Computed values

- Si₃CSn₂ (space group Cm), v_C⁰, 36-atom cell, from the pure elements: PET-OMat-S (machine-learned potential) formation energy E_f 0.17 eV
- AlB2-type ScB₂, P_B, 1 in 16: DFT-PBEsol electronic density of states near the Fermi level (within about 0.4 eV) 0.282 states/eV per atom
- Zn₂Au₂Pd₅ (space group C2/m): DFT-HSE06 electronic density of states near the Fermi level (within about 0.4 eV) 0.300 states/eV per atom
- Co₂RhNb₈Sb₄ (space group I-42m), v_Co⁰, 30-atom cell: DFT-r2SCAN electronic density of states near the Fermi level (within about 0.4 eV) 0.724 states/eV per atom